DFT results

Zr5BN4 (C2/m) / r2SCAN / G: 164 GPa / Young's modulus: 400 GPa
NiOsSb4 (C2/m, monoclinic) / r²SCAN+rVV10 / computed energy gap: 0.00 eV
SrZnO2 (strontium zinc oxide) (Pnma, orthorhombic) / DD-r²SCANH with spin-orbit coupling / DD-r²SCANH direct–fundamental gap difference Eg,dir − Eg: 0.00 eV
KSCN (Pbcm) / evGW0 from r²SCAN / minimum vertical QP gap in eigenvalue-only self-consistent GW with fixed W (evGW0): 7.55 eV
TmPt2Cu (P4/mmm, tetragonal) / r2SCAN / formation energy: -0.97 eV/atom
Y4Mo4O11 (Pbam, orthorhombic) / r2SCAN / mass density: 6.36 g/cm3 / energy relative to competing phases: -43 meV/atom / cohesive energy: 6.65 eV/atom
Ti2Be3Zn (P6_3/mmc, hexagonal) / r2SCAN / largest atomic magnetic moment: 0.93 μ_B / Js: 0.41 T / absolute DOS spin polarization at EF: 13 % / ferromagnetic stabilization energy relative to the lowest competing magnetic order: 57 meV per magnetic atom
Fe5O7 (Cm, monoclinic) / r²SCAN+U / mass density: 5.54 g/cm3 / energy relative to competing phases: 126 meV/atom